{"formula": "Si2Cl6 precursor or reactant on a dried a-SiO2 film surface with strained, exposed Si and 1.4 free OH/nm²", "case": "coverage 0.69 per nm², reacted: split into Si2Cl5 (on O) and Cl (on Si), 1 Si-Cl bond opened", "xc": "rev-vdW-DF2//r2SCAN+rVV10", "remark": "the same calculation in r2SCAN+rVV10 missed its lab check; one small patch, and a learned potential made the glass; the surface is metastable, as it has a lower form; other products may be lower", "reactive adsorption energy from the gas (negative if exothermic) [eV]": -2.87}
{"formula": "Cl2 on Si(111) whose top Si atoms each carry one H", "case": "coverage 0.87 per nm², reacted: split into 2 × Cl (on Si), 1 Cl-Cl bond opened", "xc": "r2SCAN+rVV10", "remark": "not checked against measurements; other products may be lower", "reactive adsorption energy from the gas (negative if exothermic) [eV]": -2.56}